Computed values

Al₂As₅Ga₄P (space group R3, rhombohedral) by HSE12s → calculated electronic band gap 1.72 eV
Ir₂MnTe₆ (space group C2/m, monoclinic), (010) slab, d_slab = 7.9 Å by HSEsol → calculated electronic band gap 0.00 eV
GaYZr₂ (space group Cmcm, orthorhombic), (010) slab, d_slab = 10.3 Å by HISS → calculated electronic band gap 0.00 eV
ordered Ba₀.₅Sr₀.₅SnF₆ (space group R3̄m, rhombohedral) by MS2 → calculated electronic band gap 5.62 eV
ordered Zn₀.₇₅Hg₀.₂₅S₀.₂₅Se₀.₂₅Te₀.₅ (space group Fmm2, orthorhombic) by GGA-PBEsol → calculated electronic band gap 0.35 eV
ordered Cd₀.₅Hg₀.₅S₀.₅Se₀.₅ (space group Pmn2₁, orthorhombic), (100) slab, d_slab = 4.2 Å by HSE → calculated electronic band gap 2.66 eV
O₂Ti₅, (001)-oriented film, approximately 8 Å thick, with Hf on the outermost Ti sites by HSE → calculated electronic band gap 0.00 eV
Cu₂SiTe₃ (space group Fdd2, orthorhombic), (010) slab, d_slab = 6.2 Å by HSE → calculated electronic band gap 0.00 eV
RbZnP (space group P63/mmc) by optPBE-vdW → calculated electronic band gap 0.68 eV
AsBa₂BiCd (space group Cmc2₁, orthorhombic), (110) slab, d_slab = 13.7 Å by LDA → calculated electronic band gap 0.48 eV
Br₆LiRbSn (space group P312, trigonal) by HSE → calculated electronic band gap 3.16 eV
Br₃InMg (space group Pnma, orthorhombic) by HSE06@PBE → calculated electronic band gap 2.60 eV